Simulation summary

HSEsol gives CsBPO4F [P213, #198] an energy relative to competing phases of -48 meV atom⁻¹.
r²SCAN gives Sn7GeO16 [Immm] a volume per atom of 11.7 Å³ per atom.
r2SCAN+U predicts that Cu3FeGaRh3O9 [P3m1, #156] has a volume per atom of 11.4 Å³ per atom.
r2SCAN+U predicts that MoSbO4 [I41md, #109] has a mass density of 6.50 g cm⁻³ and an energy relative to competing phases of 8 meV atom⁻¹.